| Formula | Space group | Case | Method | Remark | Enthalpy of formation [eV/atom] |
|---|---|---|---|---|---|
| Hf$_2$OF$_5$ | Immm, orthorhombic | - | BEEF-vdW | - | -3.57 |
| Ca$_3$SeTe$_2$ | P$\bar{3}$m1, trigonal | - | SevenNet-0 (machine-learned potential) | - | -1.77 |
| NbHf$_2$CrN$_4$ | I$\bar{4}$m2, tetragonal | - | PBEsol | - | -1.43 |
| Nb2SSeTe2 | P3m1 | ordering with P3m1 symmetry, 27% of pairs unlike | vdW-DF3-opt1 | doubtful: it includes the strain energy of another functional's geometry | -0.72 |
| AgHfGe$_2$ | P4/nmm, tetragonal | - | LAK | - | -0.14 |
| PtPd$_3$CoAl$_5$ | Pmm2, orthorhombic | - | MACE-MPA-0 (machine-learned potential) | - | -0.83 |
| Ga$_2$TiTa$_5$C$_2$ | Amm2, orthorhombic | - | AM05 | doubtful: it includes the strain energy of another functional's geometry | -0.57 |
| C$_{22}$H$_{12}$Te$_4$ | P$\bar{1}$, triclinic | - | LDA | - | 0.19 |
| InB$_4$P$_5$ | R3m, rhombohedral | - | PET-MAD-S 1.6 (machine-learned potential) | - | -0.25 |
| ScAg3As2O8 | C2/m | - | PBEsol | - | -1.33 |
| Ti3PbO | Pm-3m | - | LDA | doubtful | -1.26 |
| Pb$_5$Se$_4$Te | I4/m, tetragonal | - | r²SCAN+rVV10 | - | -0.64 |